* cubic IrAl in No. 221, isolated [111] wire in vacuum, 1.56 nm in diameter,, 74 atoms per unit cell, composition Al37Ir37, T = 300 K, transport along the wire axis: DFT (r2SCAN) (remark: not checked against measurements; the k-mesh may miscount a channel) ballistic Landauer conductance 9.55 G₀, specific ballistic conductance Gb/A 0.387 ×10¹⁵ S/m², ratio of ballistic conductance per cross-sectional area to that of the bulk 1.26, ratio of electrical conductivity to that of the bulk for a common constant relaxation time 0.530
* tetragonal RhHg2 in No. 123, geometry optimized at the r²SCAN level: PBEsol + Boltzmann transport with a constant relaxation time (remark: the same calculation in r2SCAN missed its lab check on Hall coefficients for a constant mean free path; a component's sign depends on the scattering that is assumed) ordinary Hall coefficient for B ∥ a and ωcτ ≪ 1 at 295 K (RH < 0 for electrons) -1.66 ×10⁻¹⁰ m³/C, ordinary part of the weak-field Hall coefficient at 295 K for H//c (RH < 0 if electron-like) -0.435 ×10⁻¹⁰ m³/C, ordinary RH at 295 K (low-field limit, directional average, negative if electron-like) -1.25 ×10⁻¹⁰ m³/C
* amorphous Ga2O3, H atom (neighbours Ga at 1.68 Å (which has 4 O), Ga at 2.00 Å (4 O); nearest O at 2.48 and 2.52 Å) at an O vacancy holding one H (charge 0; as H on metal; the missing O was bonded to 3 Ga; nearest metals Ga at 1.8 Å, Ga at 2.0 Å, Ga at 2.6 Å, Ga at 2.7 Å and Ga at 3.0 Å): LAK on r2SCAN geometries (remark: a learned potential made the glass; it may ionize in a larger cell; this form is never the stable one in HSE06) s-projected atomic spin population (PAW sphere) 0.003 electrons
* (-111)-oriented monoclinic HfO2 after surface hydroxylation (2.3 × 10¹⁴ terminal and 2.3 × 10¹⁴ bridging OH groups/cm²), Hf atom (in C5H6HfO; bonded to O and 5 C, and to 3 O of the surface) of the adsorbed product of the step (O)2Hf(C5H5)(NMe2)* + H2O → (O)2Hf(C5H5)(OH)* + HNMe2 (earlier: HfCp(NMe2)3 binds at O-H and loses NMe2 as HNMe2, then the grafted group loses NMe2 as HNMe2 to another O-H), 0.76 nm⁻² coverage: r2SCAN ΔSCF on r2SCAN+rVV10 geometries (remark: not checked against measurements; the product may have lower forms; less sure for a transition metal in a compound) shift in Hf 4f7/2 binding energy from that of Hf bound to 3 N and 5 C in tris(dimethylamido)cyclopentadienylhafnium vapour 0.72 eV, initial-state part of the Hf 4f7/2 shift (relative to Hf bonded to 3 N and 5 C in gaseous HfCp(NMe2)3) 1.43 eV, final-state (screening) part of the Hf 4f7/2 shift (relative to Hf bonded to 3 N and 5 C in gaseous HfCp(NMe2)3) -0.71 eV
* S substituting for Ru at the Σ5 (310)[001] symmetric tilt grain boundary in CsCl-type RuAl, one solute atom per 0.84 nm²: DFT (r2SCAN) (remark: not checked against measurements) change in ideal work of separation per segregant atom, Rice-Wang thermodynamic model, segregant at its most favourable site on either fracture surface (negative if embrittling) -2.01 eV, areal change in separation energy caused by the solute, for the most favorable site on either fracture surface -0.38 J m⁻², E(solute at its most stable site on either fracture surface) − E(solute substituted in bulk RuAl) -4.54 eV
* the gas-phase dissociative ionization e⁻ + Cu(OH)(dmap) → Cu(dmap) + OH⁺ + 2 e⁻, dmap: 1-dimethylamino-2-propoxo: PBE0-D3(BJ)//ωB97X-D3(BJ) (remark: not checked against measurements) Eth (thermochemical, 0 K) 16.33 eV
* an adatom of Pt on free-standing monolayer h-BN: r2SCAN+rVV10 (remark: not checked against measurements) binding energy of the free neutral atom to the sheet (positive if bound) 1.71 eV
* interstitial Na impurity in hydrogenated silicon nitride dielectric (amorphous SiN:H, [H] = 20 at.%), net charge +1, mean of the cells: HSE06 on r2SCAN geometries (remark: not checked against measurements; the glass is a bond-switching model; the guest binds to a flaw of the glass in some cells) ΔE‡ for 10 Å migration from the lowest-energy site 1.26 eV
* diamond cubic Si in No. 227, zinc at a substitutional site, charge 0, spin 1, about C3v symmetry, nucleus: Si with 4 Si at 2.36 to 2.37 Å, 5.94 Å from the atom with the most spin, mean of 6 alike: DD-PBE0 on HSE06 geometries (remark: the ground state is unsure; sensitive to the k-mesh; the isotropic part lacks core polarization) ²⁹Si Fermi contact term -4.93 MHz, anisotropic ²⁹Si hyperfine constant b (A∥ = a + 2b) -2.23 MHz
* elementary step cyclo[C(CCH)CHCHCHCH]* → cyclo[C(CCH)CCHCHCH]* + H* on the Al/Co-terminated CoAl(110) surface: r2SCAN+rVV10//rev-vdW-DF2 (remark: the same calculation in rev-vdW-DF2 missed its lab check; the slab's lower magnetic state isn't used) Ea from the adsorbed reactant 0.78 eV
* zincblende AlSb, germanium replacing antimony, q = -1, n_def = 1 × 10²⁰ cm⁻³, no scattering by free carriers: r2SCAN + T-matrix and Boltzmann transport (remark: this method missed its lab check on dopants that give free carriers; the defect's scattering is probably a little low) κL at 200 K 60.6 W/(m K), κL at 400 K 31.4 W/(m K), κL at 600 K 20.6 W/(m K)
* orthorhombic CaPdSn2 in No. 63, r²SCAN geometry, a < c < b setting: PBEsol + Boltzmann transport with a constant relaxation time (remark: the same calculation in r2SCAN missed its lab check on Hall coefficients for a constant mean free path; a component's sign depends on the scattering that is assumed) ordinary Hall coefficient for B ∥ a and ωcτ ≪ 1 at 295 K (RH < 0 for electrons) 1.85 ×10⁻¹⁰ m³/C, normal Hall coefficient at 295 K (low field along b, negative for n-type conduction) 3.57 ×10⁻¹⁰ m³/C, ordinary part of the weak-field Hall coefficient at 295 K for H//c (RH < 0 if electron-like) 4.24 ×10⁻¹⁰ m³/C, ordinary RH at 295 K (low-field limit, directional average, negative if electron-like) 3.22 ×10⁻¹⁰ m³/C
* Gd-doped wurtzite AlN with Gd on 16.7% of cation sites, (0001) film, biaxial strain ε = -1%, one Al40Gd8N48 quasirandom cell, no domain walls: DFT (r2SCAN) (remark: the same calculation in r2SCAN+rVV10 missed its lab check) clamped-film piezoelectric coefficient d33,f along the film normal 4.22 pm/V
* Li3Pb in Fm-3m, r2SCAN structure: DFT (PBEsol) G/A (ballistic) across (001) 0.578 ×10¹⁵ S/m², G/A (ballistic) across (110) 0.586 ×10¹⁵ S/m², G/A (ballistic) across (111) 0.591 ×10¹⁵ S/m²
* amorphous In-Ga-Zn-O (In:Ga:Zn = 1:1:2), O atom (neighbours Ga at 1.93 Å (which has 3 O), Zn at 2.03 Å (4 O), In at 2.19 Å (5 O), In at 2.33 Å (7 O); 2.81 Å from the defect) at an O vacancy (charge +1; the missing O was bonded to 1 In, 1 Ga and 1 Zn; nearest metals Ga at 1.6 Å, In at 2.0 Å, Zn at 2.4 Å, Zn at 3.2 Å and Zn at 3.3 Å): LAK on r2SCAN geometries (remark: a learned potential made the glass; this form is never the stable one in HSE06) s-projected atomic spin population (PAW sphere) 0.006 electrons, on-site p spin magnetisation within the PAW radius 0.054 electrons
* cubic GaSb in No. 216, N solute atom at an Sb lattice site, coherent TB on (111),, rotational twin, defect charge q = 0: DFT (r2SCAN) (remark: not checked against measurements) E_seg at the site nearest the fault plane, negative for binding 0.020 eV, minimum segregation energy among sites near the fault, negative if attractive 0.000 eV, Δγ per 1% of sites (dilute random solution estimate) -0.5 mJ/m²
* β-Si3N4 in No. 176, manganese replacing silicon, orientation-averaged, defect charge -2, spin moment 5 μB, concentration 1·10²⁰ cm⁻³, neglecting scattering by free electrons and holes: r2SCAN + T-matrix and Boltzmann transport (remark: this method missed its lab check on dopants that give free carriers; the defect's scattering is probably a little low; leaves out scattering by the defect's spin or reorientation; may not be converged in the phonon mesh; this method makes the pure crystal's conductivity far too high) lattice thermal conductivity at 300 K with a boundary scattering length of 20 nm 16.0 W/(m K), lattice thermal conductivity at 300 K with a boundary scattering length of 100 nm 27.7 W/(m K), lattice thermal conductivity at 300 K with a boundary scattering length of 1000 nm 44.4 W/(m K)
* fluorinated α-Al2O3 (0001) surface with an F coverage of 15.3 nm⁻², reaction Al* + 3 F* + 3 CH3OH(g) → Al vacancy + Al(OCH3)3(g) + 3 HF(g) at a top Al atom (originally bonded to 3 O and 3 F), surface area of 1.37 nm² per cell: RPBE//r2SCAN+rVV10 (remark: r2SCAN+rVV10 missed its lab check on which materials etch) overall energy of reaction per atom etched 4.11 eV
* hydrogen interstitial defect in amorphous In-Ga-Zn oxide of metal composition In:Ga:Zn = 3:1:1: DD-PBE0 (remark: a learned potential made the glass; not checked against measurements; some of its traps are shallow in r2SCAN, and may ionise in a larger cell) standard deviation over sites of the Fermi level at which charge states +1 and -1 have equal formation energy 0.20 eV, standard deviation of the (+1/-1) charge transition level over sites, after any downhill hop in each charge state 0.21 eV
* isolated neutral Sr–Re atom pair, lowest-energy state found, zero impact parameter, as a function of c.m. collision energy: scalar-relativistic ωB97M-V (remark: not checked against measurements; lacks spin-orbit coupling, which matters here) minimum interatomic separation R_min in a collision at 1 eV 2.385 angstrom, minimum interatomic separation R_min in a collision at 3 eV 1.987 angstrom, minimum interatomic separation R_min in a collision at 10 eV 1.703 angstrom, minimum interatomic separation R_min in a collision at 30 eV 1.455 angstrom, minimum interatomic separation R_min in a collision at 100 eV 1.182 angstrom
* gas-phase dissociative electron attachment e⁻ + SiMe3(NHtBu) → SiMe2(NHtBu) + CH3⁻: PBE0-D3(BJ)//ωB97X-D3(BJ) (remark: not checked against measurements) Eth (thermochemical, 0 K) 3.79 eV
* reaction Al(hfac)(CH3)2* → Al(CH3)2* + hfac* on Rh(111), hfac: hexafluoroacetylacetonate: r2SCAN+rVV10//rev-vdW-DF2 (remark: the same calculation in rev-vdW-DF2 missed its lab check; DFT didn't follow the whole path; the slab's lower magnetic state isn't used) Ea,app (from the gas-phase reactant) -2.23 eV
* the gas-phase dissociative ionization e⁻ + 4-MeOC6H4NH2 → C6H6NO (SMILES Nc1ccc([O])cc1) + CH3⁺ + 2 e⁻, parent molecule: 4-methoxyaniline: r2SCAN-D4//ωB97X-D3(BJ) Eth (thermochemical, 0 K) 12.21 eV
* BHOCH(CH2N(CH3)2)(CH3)* + H* formation from BH2OCH(CH2N(CH3)2)(CH3)* on a (111)-oriented Ni surface: r2SCAN+rVV10//rev-vdW-DF2 (remark: not checked against measurements) ΔE_rxn (species adsorbed separately) -0.30 eV